S3TaTeW in P3m1, #156 | PBE+D3(BJ) | electronic density of states near the Fermi level (within about 0.2 eV): 0.427 states/eV per atom
Co6MoTi in P-6m2, #187, +2.4% (0001) biaxial strain | r²SCAN | out-of-plane strain normal to (0001): -1.355 %
YScInN3 in Pm | MACE-MPA-0 (machine-learned potential) (remark: without LO-TO splitting) | highest phonon wavenumber at q = 0 (without LO–TO splitting): 575 cm^-1
F4MgZn in Cmmm, #65 | GGA-PBE | longest center-to-vertex distance in the F coordination polyhedron: 2.069 angstrom
C5GePb6 in P3m1, #156 | rev-vdW-DF2 | ρ_calc: 9.082 g/cc | mean nearest-neighbor separation: 2.347 angstrom | lattice parameter a: 3.844 angstrom | unit cell dimension c: 19.66 angstrom | average distance from the Pb site to its first coordination shell: 2.334 angstrom
Pb2ZrTiO6 in Pmm2 | GGA-PBE | enthalpy of formation: -2.4 eV per atom
Ga3In3O12W in R3, #146 | PET-MAD-S 1.6+D3(BJ) (machine-learned potential) | B0: 167 GPa
WS2, sheet, +3.2% uniaxial strain in its plane, at right angles to a shortest lattice vector, other dimensions held | GGA-PBEsol | conduction band minimum below the vacuum level: 4.1 eV